Simulation summary

[ωB97X-D3(BJ)] gaseous Ti(NH2)2⁺, doublet, cation of: diamidotitanium: distance from central Ti to ligand N = 1.846 angstrom, angle between two Ti–N bonds = 120 °
[PBEsol + harmonic transition-state theory on rescaled r²SCAN geometries and vibrations] TiSi2 in Cmcm, F migration by the interstitial mechanism, in the fastest direction, along [001], under 1 bar of F2, as if the solution stayed dilute and no compound formed (remark: not checked against measurements): log₁₀ of the permeability Φ (atoms m⁻¹ s⁻¹) at 100 °C = 4.1, log₁₀ of the permeability Φ (atoms m⁻¹ s⁻¹) at 400 °C = 10.3, log₁₀ of the permeability Φ (atoms m⁻¹ s⁻¹) at 800 °C = 13.2
[HSE06] molecular H2 trapped interstitially in an amorphous In/Ga/Zn oxide, In:Ga:Zn = 1:1:4 (remark: a learned potential made the glass; not checked against measurements): standard deviation over void-adjacent sites of the lowest single-step barrier for H2 dissociation into a metal-bound H and a hydroxyl in charge state 0 = 0.18 eV, standard deviation across sites next to voids of the minimum single-jump diffusion barrier of H2 (q = 0) = 0.25 eV
[r²SCAN+rVV10] threefold-coordinated Si atom (Si_3≡Si•) near the interface of HfO2/SiO2 on Si(001), 0.6 Å into the Si from interface 4, the lower (001) face of Si against SiO2, total charge 0, reaction: Si• + HF → Si-F + H (remark: one path at one site in one model; the released atom ends up bonded, not free; not checked against measurements): back-reaction barrier, E_b,rev = 1.36 eV
[ωB97M-V//ωB97X-D3(BJ)] dissociative electron ionisation of an isolated H2NCH2CH2NH2 molecule into NH2CHCH2NH2⁺, atomic hydrogen and 2 outgoing electrons, parent molecule: ethylenediamine: thermochemical onset at 0 K = 9.18 eV
[DD-PBE0] chlorine interstitial (Cl_i) in a-In-Ga-Zn-O with In:Ga:Zn = 1:2:1, where the charge -1 state is a chloride ion with Cl bound to one Zn at 2.27 Å and another at 2.67 Å, Fermi energy at the conduction band edge, relative to half a Cl2 molecule (remark: a learned potential made the glass; not checked against measurements; one site in one model): E_form, charge state -1 = -1.08 eV
[RPBE on r²SCAN geometries] ZrN in Fm-3m, Ag on the Zr site (AgZr) (remark: not checked against measurements): heat of solution of silver (references: bulk Ag and bulk Zr) = 4.77 eV
[r²SCAN + T-matrix and Boltzmann transport] 3C-SiC, Ag on the C site (AgC), defects of charge +3 at 1×10²⁰ cm⁻³, 300 K, single-mode relaxation time approximation, no scattering by free electrons or holes (remark: this method missed its lab check on dopants that give free carriers; the defect's scattering is probably a little low): phonon frequency f_50 at 50% of the accumulated κ_ph = 4.7 THz, phonon MFP Λ at κ_cum/κ_L = 50% = 290 nm
[r²SCAN + T-matrix and Boltzmann transport] c-BN, C on the N site (CN), net charge -1 per defect, number density 1 x 10^20/cm^3, scattering by free charge carriers excluded (remark: this method missed its lab check on dopants that give free carriers; the defect's scattering is probably a little low): phonon thermal conductivity k_ph at 300 K for a Casimir length of 20 nm = 66.7 W/m·K, phonon thermal conductivity k_ph at 300 K for a Casimir length of 100 nm = 212 W/m·K, phonon thermal conductivity k_ph at 300 K for a Casimir length of 1000 nm = 523 W/m·K
[HSE06 ΔSCF on r²SCAN+rVV10 geometries] bare monoclinic HfO2(001), surface Hf atom (bonded to 6 O; 0.8 Å below the adsorbate-free surface's top heavy atom) beside intact adsorbed acetic acid, coverage 0.95 per nm² (remark: its lab check passed, but had no case like this; the surface is metastable, as it has a lower form; its calibration, in a metal, may not carry over; at best metastable, as a reacted form is lower; a bond of the surface opens; less sure for a transition metal in a compound): binding energy E_b of the hafnium 4f7/2 level with respect to the vacuum level of the surface without adsorbates (calibrated to one measured line) = 22.28 eV
[r²SCAN+rVV10] clean (110) surface of tungsten, reaction MoO2Cl2 → MoO2Cl* + Cl* at a full inhibitor layer of 3-hexyne (bound by hexyne → C6H9* + ½ H2; 3.4 per nm²), 1.48 nm² periodic slab model (remark: not checked against measurements): ΔE_rxn (separated reactants → adsorbed products) = -1.90 eV
[collision-limit rate theory on PBE0-D3(BJ)//ωB97X-D3(BJ)] the gas-phase ligand exchange Al(CH3)2Cl + BH3 → AlH(CH3)2 + BH2Cl (remark: not checked against measurements; no saddle was found, and the real rate may be far lower): base-10 logarithm of an upper limit to the limiting high-pressure rate constant k_∞ in cm³ molecule⁻¹ s⁻¹ at 100 °C = -18.4, base-10 logarithm of an upper limit to the limiting high-pressure rate constant k_∞ in cm³ molecule⁻¹ s⁻¹ at 200 °C = -16.3, base-10 logarithm of an upper limit to the limiting high-pressure rate constant k_∞ in cm³ molecule⁻¹ s⁻¹ at 300 °C = -14.9, base-10 logarithm of an upper limit to the limiting high-pressure rate constant k_∞ in cm³ molecule⁻¹ s⁻¹ at 400 °C = -13.9
[r²SCAN] a-InGaZnO (In:Ga:Zn = 2:2:1), O atom (bonded to 2 In, 1 Ga and 1 Zn at 1.84 to 2.44 Å), defect-free quenched configuration #8 (remark: such values missed their lab check; a learned potential made the glass; the sign means little, as η is near 1): ¹⁷O NMR quadrupolar coupling parameter C_Q = -3.13 MHz, EFG asymmetry parameter η = 0.97
[HSE06 (relaxed in HSE06) + transition-state theory with r²SCAN prefactors] oxygen vacancy in amorphous In–Ga–Zn–O (In:Ga:Zn = 10:1:1), N = 177 atoms, sample 1 (remark: a learned potential made the glass; not checked against measurements): E_a(D) of the defect (q = +2, 100–400 °C) = 1.33 eV, log10 of the diffusion pre-exponential factor D_0 in cm²/s, charge state +2, 100 to 400 °C = -1.0
[HSE06] a-Al2O3/a-InGa3Zn2O8 interface with a nearby oxygen vacancy, 2.0 Å into the a-Al2O3 from interface 1 (remark: one site in one model; shallow levels aren't counted; includes a wider rearrangement of the stack; a lower structure may be missing): stable charge state q for any E_F in the a-InGa3Zn2O8 gap = 2 e
[ωB97M-V//r²SCAN+rVV10] SiMeCl3 adsorbed on bare Si(100), with buckled dimers (p(2×2)), coverage 0.85 per nm², reacted: split into SiCH3Cl2 (on Si) and Cl (on Si), 1 Si-Cl bond opened (remark: the same calculation in r2SCAN+rVV10 missed its lab check; other products may be lower): ΔE_ads, reactive, from the gas phase (exothermic < 0) = -2.66 eV
[B3LYP-D4/C-PCM with no outer waters] [Cu(SO3)(H2O)]⁻ in aqueous solution, linear, singlet, ligand bound by 1 S; ligand, in any protonation state: sulfite: maximum harmonic vibrational wavenumber = 3799 1/cm
[LC-ωPBE-D3(BJ)/SMD//B3LYP-D4] reaction in which H3PO4 in water splits the Si–N bond of SiF-NH at one vertex of a Si4(NH)6 cage mimicking silicon nitride (all other vertices bearing H), 1 M etchant, 3 more waters treated explicitly, associative channel (remark: this method missed its lab check; ωB97M-V's Si-N barriers are far below those from measured etch rates): largest free energy barrier at 25 °C measured from the reactants or any preceding minimum = 21.0 kJ mol⁻¹, per-bond log10 TST rate (rate in s⁻¹) for 1 M etchant at T = 25 °C = 9.1
[r²SCAN] amorphous phase of InGaZnO4 (3 K/ps quench), O atom (bonded to 2 In and 1 Ga; 2.90 Å from the defect) at an O vacancy holding one H (charge +1; as H on metal; the missing O was bonded to 3 In and 1 Zn; nearest metals Zn at 2.0 Å, In at 2.0 Å, In at 2.7 Å, In at 3.1 Å and Ga at 3.3 Å) (remark: not checked against measurements; a learned potential made the glass; without the cell's charged background, about 0.2 eV higher per unit of positive charge; with the core hole its sign may differ): initial-state contribution to the O 1s binding energy shift from the average over O atoms in the defect-free film = 0.03 eV, O 1s binding energy shift in the initial-state approximation, relative to the same atom without the defect = 0.19 eV
[r²SCAN on r²SCAN+rVV10 geometries] clean InP(110), C atom (bonded to 2 O and C) of intact adsorbed acetic acid, surface coverage 0.68 nm⁻²: Bader effective charge of carbon in the ground state = 1.57 e
[ωB97M-V//ωB97X-D3(BJ)] the gas-phase dissociative electron attachment e⁻ + HfCl4(CO) → HfCl4⁻ + CO (remark: not checked against measurements): thermochemical onset at 0 K = -0.95 eV
[r²SCAN+rVV10] OH-terminated amorphous SiO2 (4.1 OH nm⁻²), reaction [C2H3O2]* + Ru(dmbd)(CO)3 → [C2H3O2]Ru(dmbd)(CO)2* + CO (Ru(dmbd)(CO)3 = tricarbonyl(2,3-dimethylbutadiene)ruthenium) at a full inhibitor layer of acetic acid (bound by AcOH + OH* → C2H3O2* + H2O; 3.4 per nm²), 1.45 nm² periodic slab model (remark: not checked against measurements; one patch of a glass that a learned potential made; the slab has a lower form): ΔE_rxn (separated reactants → adsorbed products) = 0.57 eV, reaction energy to the fully separated products, referenced to the separated reactants = 0.75 eV
[rev-vdW-DF2//r²SCAN+rVV10] ZnMe2 adsorbed on bare wurtzite ZnO(10-10), coverage 0.75 per nm², reacted: split into ZnCH3 (on O) and CH3 (on Zn), 1 Zn-C bond opened (remark: not checked against measurements; other products may be lower): ΔE_ads, reactive, from the gas phase (exothermic < 0) = -1.22 eV
[rev-vdW-DF2//r²SCAN+rVV10] clean TiN(100), bis(ethylcyclopentadienyl)ruthenium adsorbed on a full inhibitor layer of hexamethyldisilazane (bound by SiMe3(NHSiMe3) → Si2C6H18N* + ½ H2; 1.7 per nm²), 1.78 nm² periodic slab model (remark: not checked against measurements; its electronic state is in doubt): molecular adsorption energy (negative if bound) = -0.89 eV
[LDA] HfO2 (polar orthorhombic Pca2₁) doped with Gd on 6.25% of the cation sublattice and charge-balanced by vacancies on 1.56% of O sites, (111) film with ε_xx = ε_yy = -1% in the film plane, one quasirandom Hf30Gd2O63 supercell, monodomain, index 1 for the long axis, index 3 for the polarization direction relative to fluorite (remark: not checked against measurements): e33 = -1.59 C m⁻², e31 = -0.91 C m⁻², e32 = -1.37 C m⁻², e15 = -0.08 C m⁻², e24 = 0.72 C m⁻²
[r²SCAN] a-InGaZnO (In:Ga:Zn = 5:1:6), O atom (bonded to 1 In and 3 Zn; 3.26 Å from the defect) at an O vacancy (charge +2; the missing O was bonded to 1 In and 3 Zn; nearest metals Zn at 2.0 Å, In at 2.3 Å, Zn at 2.4 Å, Zn at 2.5 Å and In at 3.6 Å) (remark: not checked against measurements; a learned potential made the glass; without the cell's charged background, about 0.2 eV higher per unit of positive charge; with the core hole its sign may differ): initial-state contribution to the O 1s binding energy shift from the average over O atoms in the defect-free film = 0.47 eV, O 1s binding energy shift in the initial-state approximation, relative to the same atom without the defect = 0.15 eV
[r²SCAN] a-InGaZnO (In:Ga:Zn = 2:3:1), Ga atom (with a share of the trapped electrons; neighbours O at 1.95, 1.98 and 2.02 Å; nearest metal In at 2.84 Å; 4.28 Å from the defect) at an O vacancy holding one H (charge -1; as H on metal; the missing O was bonded to 1 In and 2 Ga; nearest metals Ga at 1.6 Å, Ga at 2.2 Å, In at 2.5 Å, Ga at 2.7 Å and Ga at 3.5 Å) (remark: such values missed their lab check; a learned potential made the glass; it may ionize in a larger cell; metals trap two of the electrons, and in HSE06 such forms are almost never as stable as charge +1): ⁷¹Ga C_Q = -18.6 MHz, EFG asymmetry parameter η = 0.60
[optB88-vdW//rev-vdW-DF2] IrAl in Pm-3m, (111) surface, outer planes as cut: Ir/Al/Ir/Al at depths of 0.0/0.9/1.7/2.6 Å (remark: not checked against measurements): surface energy σ (at mid-range chemical potentials) = 2.7 J m⁻²
[HSE06] zircon-type ZrSiO4, As on the Si site (AsSi), atoms exchanged with reservoirs of the pure elements (remark: not checked against measurements): defect formation energy E^f for a mid-gap Fermi level = 5.56 eV, favoured charge state with the Fermi energy at the middle of the band gap = 1 e, E_form at the VBM (q = +1) = 2.33 eV, E_form at the VBM (q = -1) = 11.09 eV
[r²SCAN] amorphous In-Ga oxide (In:Ga = 1:1), O atom (bonded to 2 In and 1 Ga; 2.67 Å from the defect) at interstitial H (charge +1; as a hydroxyl; nearest metals Ga at 2.4 Å, In at 2.6 Å, In at 2.6 Å, In at 2.9 Å and In at 3.2 Å) (remark: not checked against measurements; a learned potential made the glass; without the cell's charged background, about 0.2 eV higher per unit of positive charge; with the core hole its sign may differ): initial-state contribution to the O 1s binding energy shift from the average over O atoms in the defect-free film = 0.02 eV, O 1s binding energy shift in the initial-state approximation, relative to the same atom without the defect = 0.46 eV
[LDA] h-BN-like AlN with 4.17% B substitution on the cation sublattice, layers constrained to be planar, on a wurtzite-phase (0001) template at -1% epitaxial strain, single quasirandom Al46B2N48 supercell (remark: not checked against measurements): energy relative to the wurtzite film = 479.1 meV per formula unit
[RPBE//r²SCAN+rVV10] originally bare AlN(10-10) in which 2.2 N per nm² were replaced by 3 F apiece, reaction N(surface) + 3/2 F2(g) → 3 F(surface) + 1/2 N2(g), in-plane supercell area: 0.93 nm2 (remark: not checked against measurements): cumulative average reaction energy up to this coverage, starting from zero = -13.11 eV